Calculated properties

r2SCAN gives an O vacancy with added F near the interface of amorphous HfO2 on amorphous In2O3 (1.3 Å into the amorphous In2O3 from interface 1) (remark: one site in one model; a nearby site is lower; a lower state of another sort isn't counted; a lower structure may be missing; not checked against measurements) a binding energy (positive if bound) relative to interstitial F 5.8 Å into the amorphous In2O3 (Fermi level at the VBM of amorphous In2O3) of 1.11 eV.